DFT results

Calculations on Cl on O's site in amorphous InGaZnO4 (cooled at 270 K/ps) (charge +1, as a chloride ion, with Cl bonded to In at 2.53 Å, In at 2.56 Å) with r²SCAN (remark: a learned potential made the glass) yield a highest harmonic LVM wavenumber of the defect in a rigid host of 271 cm-1 and a QTAIM charge of that Cl atom of -0.63 e.